Computed values

Crystal & Symmetry & Method & Calculated Eg [eV] \\
\hline
BrF2Na & R-3m & GW (G₀W₀@PBE) & 6.35 \\